Calculated properties

aluminum nitride (AlN), C_{i}, charge 0, spin 1, about Cs symmetry, nucleus: Al with 4 N at 1.92 to 1.96 Å, 2.49 Å from the atom with the most spin by DD-PBE0 on HSE06 geometries (remark: the ground state is unsure; the isotropic part lacks core polarization) => ²⁷Al isotropic hyperfine coupling constant -3.96 MHz, ²⁷Al dipolar hyperfine coupling b (A∥ = a_iso + 2b) 1.75 MHz
theta-Al2O3 (space group C2/m), V_{O}–V_{Al} center, charge -2, spin 1/2, on the Al site with 4 O at a mean 1.77 Å and the O site with 3 Al at a mean 1.83 Å, about Cs symmetry, nucleus: Al with 5 O at 1.85 to 1.99 Å, with the most spin, mean of 2 alike by DD-PBE0 on HSE06 geometries (remark: the isotropic part lacks core polarization) => ²⁷Al isotropic hyperfine coupling constant 312 MHz, ²⁷Al dipolar hyperfine coupling b (A∥ = a_iso + 2b) 19.0 MHz